First-principles data

With DFT (LDA), we obtain for the InSe/InSe bilayer at 0° twist with its top layer translated halfway from AbbA BccB to AbbA CaaC registry (under +2% biaxial strain, stacking listed bottom to top, anions in uppercase) (remark: not checked against measurements) a stacking energy relative to AbbA BccB of 25.12 meV per unit cell and a van der Waals gap (distance between facing atomic planes) of 2.989 Å.